Q: What does Boltzmann equation in r2SCAN+U give for MgFeGaO4 (Imma) (remark: without scattering by spins)?
A: The ratio of the best direction's lattice thermal conductivity to the worst's at 300 K by the Boltzmann equation in r2SCAN+U is 1.04, the lattice thermal conductivity in r2SCAN+U at 300 K in the worst direction is 20.69 W/(m K) and the mean lattice thermal conductivity at 300 K by the Boltzmann equation in r2SCAN+U is 21.05 W/(m K).

Task: estimate the r2SCAN+rVV10 result for Zn5In2Te8 (C2).
Answer: bulk modulus 41 GPa

Q: What does r2SCAN+rVV10 give for tetragonal Ba3Sn2 (No. 139)?
A: The net moment is 0.2 μB/atom.

Task: estimate the r²SCAN result for orthorhombic CuInTeS (No. 24).
Answer: volume 25 Å³/atom

Q: What does r2SCAN+rVV10 give for the (201) surface of As2TeSe2 (C2/m)?
A: The surface energy is 0.2 J/m2.

Task: estimate the r²SCAN result for HfTe2 (P-3m1).
Answer: spin polarisation of the current, negative for the minority spin 0.00 %, lowest plasma frequency of any direction 1.13 eV, highest plasma frequency of any direction 2.47 eV, resistivity times mean free path 56.8 10⁻¹⁶ Ω m², resistivity times mean free path, along the best axis 43.1 10⁻¹⁶ Ω m² and resistivity times mean free path, along the worst axis 156.4 10⁻¹⁶ Ω m²

Q: What does a model fitted to full electron-phonon transport (PBEsol, on bands fitted to HSE06's, with spin-orbit coupling) give for trigonal CsKAg2Te2 (No. 164)?
A: The peak power factor with holes is 10 μW/(cm K²).

Task: estimate the r²SCAN result for rhombohedral CaIrF6 (No. 148).
Answer: energy of formation -2.7 eV/atom

Task: estimate the PBE0 result for CsCl-type MgO.
Answer: net moment 0.0 μB/atom

Q: What does r2SCAN+D4 give for the (10-17) surface of AlGeTe3 (R-3)?
A: The surface energy is 0.2 J/m2.

Task: estimate the HSE06 with spin-orbit coupling where it matters, at 300 K result for monoclinic In3GaN4 (No. 8).
Answer: density-of-states mass of the holes in HSE06 1.30 mₑ

Q: What does r²SCAN give for orthorhombic Ca2Ni7P4 (No. 31)?
A: The density is 5.93 g/cm³, the energy above competing phases is -18 meV/atom, the cohesive energy is 4.66 eV/atom and the states at Fermi level is 0.55 per eV per atom.

Task: estimate the r2SCAN+rVV10 result for orthorhombic CdBeSe2 (No. 33).
Answer: energy of formation -0.8 eV/atom

Q: What does Meep, on r2SCAN give for Li2Au6Ga (P42/mnm)?
A: The wire-grid extinction ratio at 365 nm is 18.3 dB and the wire-grid transmittance at 365 nm is 62 %.

Q: What does r²SCAN give for the (010) surface plane of monoclinic Na4GaAl2Ge3O12Br (No. 9)?
A: The surface energy is 0.9 J/m2.

Q: What does r²SCAN give for the (111) surface plane of monoclinic BaCuInF7 (No. 15) (remark: may be polar)?
A: The surface energy is 0.5 J/m2.

Task: estimate the r²SCAN result for monoclinic Sm8Sb3O8 (No. 12).
Answer: energy of formation -3.0 eV/atom

Task: estimate the r²SCAN result for monoclinic Ba2LaTaO6 (No. 12).
Answer: volume 16 Å³/atom

Q: What does r2SCAN+rVV10 give for the (210) surface of Ba3BiO (Pm-3m) (remark: perhaps lowered by a distortion)?
A: The surface energy is 0.5 J/m2.

Task: estimate the PBEsol result for the (210) surface of Ti2NbSn (Fm-3m).
Answer: surface energy 2.1 J/m2

Task: estimate the r2SCAN+rVV10 result for cubic Cd3BeSe4 (No. 215).
Answer: energy of formation -0.7 eV/atom

Q: What does r²SCAN give for monoclinic GaAl2P3 (No. 9)?
A: The shear modulus is 53 GPa and the Young's modulus is 134 GPa.

Task: estimate the r2SCAN+rVV10 result for monoclinic Cu2TiTe3 (No. 12) (wavelength: 500, thickness: 10) (remark: only rough, in a semimetal).
Answer: ratio of the second-greatest to the greatest of the three principal plasma energies 0.40

Task: estimate the r2SCAN, with independent particles result for orthorhombic LaAu (No. 62).
Answer: film's extinction coefficient k at 193 nm 1.82 and film's refractive index n at 193 nm 1.61